DFT results

Calculations on Sc9Hf6AsN11 (Cm) with r²SCAN yield a density of states N(E) averaged over approximately EF ± 0.4 eV of 0.328 states/eV per atom. Calculations on monoclinic Zn6Ag2Mg (C2/m, no. 12) with MS-PBEl yield a density of states N(E) averaged over approximately EF ± 0.4 eV of 0.258 states/eV per atom. With AM05, we obtain for a neutral indium vacancy (V_In) in rhombohedral In2Ni2Mg3 (R-3m, no. 166) (supercell of 28 atoms) a density of states N(E) averaged over approximately EF ± 0.4 eV of 0.415 states/eV per atom. Calculations on neutral niobium on the tantalum site (Nb_Ta) (next to 8 Ta) in orthorhombic MoNbTa6 (Cmmm, no. 65) (supercell of 32 atoms) with GGA-PBEsol yield a density of states N(E) averaged over approximately EF ± 0.4 eV of 1.226 states/eV per atom. With r²SCAN, we obtain for neutral platinum on the aluminum site (Pt_Al) in tetragonal AlPtY2 (P4/mmm, no. 123) (supercell of 32 atoms) a density of states N(E) averaged over approximately EF ± 0.4 eV of 0.461 states/eV per atom. Calculations on neutral manganese on the tungsten site (Mn_W) in triclinic WMnO4 (P-1, no. 2) (supercell of 36 atoms) with GGA-PBEsol yield a density of states N(E) averaged over approximately EF ± 0.4 eV of 0.305 states/eV per atom, a spin polarization around the Fermi energy of -1.11 %, a total magnetic moment per cell of 2.751 μB and a highest spin moment of any atom of 4.069 μB. Calculations on a copper atom occupying a manganese lattice site (Cu_Mn) (11-fold site) in hexagonal FeMn5Ge3 (P63/mcm, no. 193) (1 out of 20) with GGA-PBEsol yield a density of states N(E) averaged over approximately EF ± 0.4 eV of 0.805 states/eV per atom, a spin polarization around the Fermi energy of 0.20 %, a total magnetic moment per cell of 47.7 μB and a highest spin moment of any atom of 2.288 μB. With revTPSS, we obtain for Mg5In (Amm2) a density of states N(E) averaged over approximately EF ± 0.4 eV of 0.400 states/eV per atom. Calculations on a lutetium atom occupying a manganese lattice site (Lu_Mn) in CrB-type MnB (dopant: Lu, 8.33%) with GGA-PBEsol yield a density of states N(E) averaged over approximately EF ± 0.4 eV of 0.603 states/eV per atom, a spin polarization around the Fermi energy of 19.87 %, a total magnetic moment per cell of 16.85 μB and a highest spin moment of any atom of 1.780 μB. With HSEsol, we obtain for a neutral palladium vacancy (V_Pd) (next to 3 Tl and 6 Y) in trigonal TlPdY (P31m, no. 157) (supercell of 27 atoms) a density of states N(E) averaged over approximately EF ± 0.4 eV of 0.503 states/eV per atom. Calculations on cubic perovskite MoBaO3 (Pm-3m, no. 221) with rMS-RPBEl yield a density of states N(E) averaged over approximately EF ± 0.4 eV of 0.415 states/eV per atom. With GGA-PBEsol, we obtain for W6IrCo (Pm-3) a density of states N(E) averaged over approximately EF ± 0.4 eV of 1.083 states/eV per atom, a spin polarization around the Fermi energy of -3.27 % and a highest spin moment of any atom of 0.473 μB. Calculations on Cl substituting for Se (site 2 of 3) in Hf4S3Se3Te2 (Cm) (1 in 6) with rVV10 yield a density of states N(E) averaged over approximately EF ± 0.4 eV of 0.287 states/eV per atom. With optB88-vdW, we obtain for a silicon atom occupying a gallium lattice site (Si_Ga) (site 1 of 3) in tetragonal Ga4PtIr3Sr2 (P-4m2, no. 115) (1 out of 16) a density of states N(E) averaged over approximately EF ± 0.4 eV of 0.389 states/eV per atom. Calculations on an aluminum atom occupying a zinc lattice site (Al_Zn) in tetragonal ZnNi3Y2Ge4 (P-4m2, no. 115) (1 out of 4) with r2SCAN+SOC yield a density of states N(E) averaged over approximately EF ± 0.4 eV of 0.371 states/eV per atom. Calculations on HfMnSi (Pnma) with HSE yield a density of states N(E) averaged over approximately EF ± 0.4 eV of 0.322 states/eV per atom, a spin polarization around the Fermi energy of -46.78 % and a highest spin moment of any atom of 3.353 μB. Calculations on tetragonal GaMnCu2Se4 (I-42m, no. 121) with r²SCAN yield a density of states N(E) averaged over approximately EF ± 0.4 eV of 0.399 states/eV per atom, a spin polarization around the Fermi energy of 56.06 % and a highest spin moment of any atom of 4.256 μB. Calculations on neutral gallium on the zinc site (Ga_Zn) in rhombohedral Ga2Zn2LaCa2 (R-3m, no. 166) (supercell of 28 atoms) with HSE12s yield a density of states N(E) averaged over approximately EF ± 0.4 eV of 0.410 states/eV per atom. With HSE, we obtain for tetragonal NiPd2CoFe4 (I4/mmm, no. 139) (remark: doubtful: the run may have ended in a false, metastable or unconverged electronic or spin state) a density of states N(E) averaged over approximately EF ± 0.4 eV of 0.426 states/eV per atom and a spin polarization around the Fermi energy of -56.87 %. Calculations on tetragonal Al4Ru5Ta (P4/mmm, no. 123) with HSE yield a density of states N(E) averaged over approximately EF ± 0.4 eV of 0.386 states/eV per atom. Calculations on orthorhombic V2Sr3O5H2 (Immm, no. 71) with LDA (remark: not the ground state) yield a density of states N(E) averaged over approximately EF ± 0.4 eV of 0.416 states/eV per atom, a spin polarization around the Fermi energy of 54.02 % and a highest spin moment of any atom of 1.493 μB. Calculations on a neutral tungsten vacancy (V_W) in rhombohedral Al2Mo3W3 (R32, no. 155) (supercell of 32 atoms) with r²SCAN yield a density of states N(E) averaged over approximately EF ± 0.4 eV of 0.494 states/eV per atom. With HSE, we obtain for a cadmium atom occupying a tin lattice site (Cd_Sn) (6-fold site) in trigonal Sn7Nb10 (P-31m, no. 162) (1 out of 14) a density of states N(E) averaged over approximately EF ± 0.4 eV of 0.443 states/eV per atom. Calculations on orthorhombic Nb3TiB4 (Pmm2, no. 25) with r²SCAN yield a density of states N(E) averaged over approximately EF ± 0.4 eV of 0.272 states/eV per atom.